Simulation summary

At the TASK level, O vacancy in the vicinity of the a-InGaZnO4/a-Al2O3 interface (6.6 Å into the amorphous InGaZnO4 from interface 2) (remark: one site in one model; the glass itself may hold the carrier; includes a wider rearrangement of the stack; a lower structure may be missing; the same calculation in HSE06 missed its lab check) shows a defect level (+2/0) above E_V of a-InGaZnO4 of 1.94 eV.

At the TASK level, substitutional N on the O site plus added F near the a-SiO2/a-InGaZnO4 heterointerface (interface model 2) (6.4 Å into the amorphous InGaZnO4 from interface 1) (remark: one site in one model; a metastable level in HSE06; the glass itself may hold the carrier; includes a wider rearrangement of the stack; an unsure charge correction; the same calculation in HSE06 missed its lab check) shows a defect level (+3/+2) above E_V of a-InGaZnO4 of 1.61 eV.